{"compound": "NiAg", "space_group": "P-6m2", "method": "DFT (r2SCAN)", "remark": "doubtful", "electronic density of states near the Fermi level (within about 0.2 eV) [states/eV per atom]": 0.958, "spin polarisation near the Fermi level [%]": -66.51, "largest local magnetic moment (spin contribution) [μB]": 0.568}
{"compound": "IrCuAl4", "space_group": "P4/mmm", "method": "DFT-PBEsol", "electronic density of states near the Fermi level (within about 0.2 eV) [states/eV per atom]": 0.409}
{"compound": "tetragonal Ni2YbSiGe", "space_group": "I4mm, #107", "method": "DFT (r2SCAN)", "electronic density of states near the Fermi level (within about 0.2 eV) [states/eV per atom]": 0.588}
{"compound": "orthorhombic Hg2TeSe", "space_group": "Fmmm, #69", "method": "DFT-PBE", "electronic density of states near the Fermi level (within about 0.2 eV) [states/eV per atom]": 0.486}
{"compound": "cubic SnNiCo2", "space_group": "F-43m, #216", "method": "DFT-PBEsol", "electronic density of states near the Fermi level (within about 0.2 eV) [states/eV per atom]": 1.579, "average vF [10⁵ m/s]": 1.758, "spin polarisation near the Fermi level [%]": -68.84, "largest local magnetic moment (spin contribution) [μB]": 1.476}
{"compound": "cubic InAu2Lu", "space_group": "Fm-3m, #225", "method": "DFT-PBEsol", "electronic density of states near the Fermi level (within about 0.2 eV) [states/eV per atom]": 0.419, "average vF [10⁵ m/s]": 9.049}
{"compound": "hexagonal tantalum monophosphide", "space_group": "P63/mmc, #194", "system": "at 2.5 GPa", "method": "DFT-PBE", "electronic density of states near the Fermi level (within about 0.2 eV) [states/eV per atom]": 0.351, "average vF [10⁵ m/s]": 3.804}
{"compound": "trigonal Al2Zn", "space_group": "P-3m1, #164", "system": "-2% biaxial strain in the (0001) plane", "method": "DFT-PBE", "electronic density of states near the Fermi level (within about 0.2 eV) [states/eV per atom]": 0.355, "average vF [10⁵ m/s]": 12.56, "strain energy per atom [meV per atom]": 9.070, "average in-plane stress (tensile positive) [GPa]": -4.079}